Simulation summary

amorphous In-Ga-Zn-O (In:Ga:Zn = 3:1:1), In atom (bonded to 5 O at 2.02 to 2.30 Å), defect-free, melt-quenched sample 3 by HSE06 on r²SCAN geometries (remark: such values missed their lab check, which had only other elements; a learned potential made the glass; the sign means little, as η is near 1) => C_Q(¹¹⁵In) -368 MHz